Calculations on the gas-phase oxidative addition Rh(C2H4)2(acac) + H2 → RhH2(C2H4)2(acac) (acac: acetylacetonate) with ωB97M-V//ωB97X-D3(BJ) yield an Eckart κ(T) for the highest transition state at T = 100 °C of 1.4, an Eckart κ(T) for the highest transition state at T = 200 °C of 1.2, an Eckart κ(T) for the highest transition state at T = 300 °C of 1.2 and an Eckart κ(T) for the highest transition state at T = 400 °C of 1.1. With ωB97M-V//ωB97X-D3(BJ), we obtain for the gas-phase reaction Si(CH3)3(N(CH3)2) + SiF(OH)(OSiH3)2 → Si(CH3)3(OSiF(OSiH3)2) + HN(CH3)2 (second reactant: a molecular model of a silanol beside a fluoride; surface modeled: silica) an Eckart κ(T) for the highest transition state at T = 100 °C of 1, an Eckart κ(T) for the highest transition state at T = 200 °C of 1, an Eckart κ(T) for the highest transition state at T = 300 °C of 1 and an Eckart κ(T) for the highest transition state at T = 400 °C of 1. With ωB97M-V//ωB97X-D3(BJ), we obtain for the gas-phase formation of MoO2ClI and SiH2ClI from MoO2I2 and SiH2Cl2 via ligand exchange an Eckart κ(T) for the highest transition state at T = 100 °C of 1, an Eckart κ(T) for the highest transition state at T = 200 °C of 1, an Eckart κ(T) for the highest transition state at T = 300 °C of 1 and an Eckart κ(T) for the highest transition state at T = 400 °C of 1. With ωB97M-V//ωB97X-D3(BJ), we obtain for the protonolysis reaction SiCl(CH3)3(g) + HCl(g) → SiCl2(CH3)2(g) + CH4(g) an Eckart κ(T) for the highest transition state at T = 100 °C of 1.1, an Eckart κ(T) for the highest transition state at T = 200 °C of 1.1, an Eckart κ(T) for the highest transition state at T = 300 °C of 1 and an Eckart κ(T) for the highest transition state at T = 400 °C of 1.